Q: What does HSE06 give for selenium on the oxygen site in β-gallium sesquioxide (C2/m) (threefold O site, two Ga_oct nearest neighbors, charge +2, off-center Se relaxation)?
A: The smallest eigenvalue of the on-site force-constant matrix of Se is 10.8 eV/Å², the intermediate principal value of the onsite force-constant tensor Φii of the selenium atom is 19.9 eV/Å² and the maximum principal value of the onsite force-constant tensor Φii of the selenium atom is 23.5 eV/Å².